Within r²SCAN, the H<sub>i</sub>-Sc<sub>Hf</sub> associate in monoclinic HfO<sub>2</sub> (P2<sub>1</sub>/c) (net magnetization 1 μB (q = -1), 0 μB (q = -2)) (remark: one charge is never the lowest (negative U); the pair isn't bound at some charges; such energies were too low in their lab check) is found to have a vertical photoionisation energy for electron release from charge state -2 of 3.88 eV.